Crystal	System	Theory	Rh Bader charge (ground state) [e]	Final-state partial charge on Rh from Bader analysis, including the charge of the core hole [e]
bare (111)-oriented rhodium surface	surface Rh atom (bonded to 9 Rh, and to Al of the adsorbate; level with the adsorbate-free surface's top heavy atom) beside intact adsorbed AlMe3, 1.01 nm⁻² coverage	r2SCAN on r2SCAN+rVV10 geometries	-0.41	-0.45